{"formula": "Mg2Ni12Si7", "sg": "P-6", "xc": "DFT (r2SCAN)", "mean imaginary part of the interband dielectric function from 800 to 2500 nm": 47}